First-principles data

Ta3Co5B2 (P4/mbm) by DFT-r2SCAN => highest magnetic moment on any atom 1.20 μB, absolute value of the spin polarization at EF 95 %
MgMnSi (P4/nmm) by DFT-r2SCAN => highest magnetic moment on any atom 3.30 μB, saturation magnetisation μ_0M_s 0.00 T, absolute value of the spin polarization at EF 0.0 %, lowest energy among non-FM spin configurations, referenced to FM -76 meV per magnetic atom
MnTa2O6 (P42/mnm) by DFT-r2SCAN => highest magnetic moment on any atom 4.13 μB, saturation magnetisation μ_0M_s 0.00 T, lowest energy among non-FM spin configurations, referenced to FM -9 meV per magnetic atom
NaMn2GaO4 (Pmn2_1) by DFT-r2SCAN => highest magnetic moment on any atom 3.94 μB, saturation magnetisation μ_0M_s 0.00 T, lowest energy among non-FM spin configurations, referenced to FM -103 meV per magnetic atom
MnFe4Co5 (C2/m) by DFT-r2SCAN => highest magnetic moment on any atom 3.36 μB, saturation magnetisation μ_0M_s 2.41 T, absolute value of the spin polarization at EF 55 %, lowest energy among non-FM spin configurations, referenced to FM 147 meV per magnetic atom